Compound & Method & Remark & ΔE$_{rxn}$ (electronic) [eV] & Reaction Gibbs energy at 200 °C with all gaseous species at partial pressures of 1 bar [eV] & Reaction Gibbs energy at 300 °C with all gaseous species at partial pressures of 1 bar [eV] & Reaction Gibbs energy at 400 °C with all gaseous species at partial pressures of 1 bar [eV] \\
\hline
reaction PtF$_6$(g) + 3 (CH$_3$)$_3$CNH$_2$(g) → Pt(s) + 3 CH$_3$C(CH$_2$)NH$_2$(g) + 3/2 C$_2$H$_4$(g) + 6 HF(g) & RPBE//rev-vdW-DF2 & this method missed its lab check, putting depositions too far uphill & -3.98 & -9.12 & -10.10 & -11.08 \\